Calculated properties

an isolated pair of neutral Ar and In atoms, lowest electronic state found, the interaction energy over the bare nuclei's repulsion
functional: scalar-relativistic r2SCAN
remark: not checked against measurements
V(r)/[Z₁Z₂e²/(4πε₀r)] at a separation of 0.25 Å: 0.182
V(r)/[Z₁Z₂e²/(4πε₀r)] at a separation of 0.3 Å: 0.146
V(r)/[Z₁Z₂e²/(4πε₀r)] at a separation of 0.35 Å: 0.116
V(r)/[Z₁Z₂e²/(4πε₀r)] at a separation of 0.4 Å: 0.0926
V(r)/[Z₁Z₂e²/(4πε₀r)] at a separation of 0.45 Å: 0.0756
V(r)/[Z₁Z₂e²/(4πε₀r)] at a separation of 0.5 Å: 0.0626

an isolated pair of neutral Re and Hg atoms, lowest electronic state found, the interaction energy over the bare nuclei's repulsion
functional: scalar-relativistic r2SCAN
remark: not checked against measurements; lacks spin-orbit coupling, which matters here
V(r)/[Z₁Z₂e²/(4πε₀r)] at a separation of 2 Å: 0.000120
V(r)/[Z₁Z₂e²/(4πε₀r)] at a separation of 2.2 Å: 5.09e-05
V(r)/[Z₁Z₂e²/(4πε₀r)] at a separation of 2.4 Å: 1.71e-05
V(r)/[Z₁Z₂e²/(4πε₀r)] at a separation of 2.6 Å: 1.89e-06
V(r)/[Z₁Z₂e²/(4πε₀r)] at a separation of 2.8 Å: -4.3e-06

Ca + Zn system (two neutral atoms in free space), pair potential normalized to the Coulomb repulsion of the bare nuclei, lowest electronic state obtained
functional: scalar-relativistic r2SCAN
remark: not checked against measurements
V(r)/[Z₁Z₂e²/(4πε₀r)] at a separation of 3 Å: 3.69e-07
V(r)/[Z₁Z₂e²/(4πε₀r)] at a separation of 3.25 Å: -3.93e-05

Cs + Pb system (two neutral atoms in free space), pair potential normalized to the Coulomb repulsion of the bare nuclei, lowest electronic state obtained
functional: scalar-relativistic r2SCAN
remark: not checked against measurements
V(r)/[Z₁Z₂e²/(4πε₀r)] at a separation of 0.9 Å: 0.00854
V(r)/[Z₁Z₂e²/(4πε₀r)] at a separation of 1 Å: 0.00607
V(r)/[Z₁Z₂e²/(4πε₀r)] at a separation of 1.1 Å: 0.00435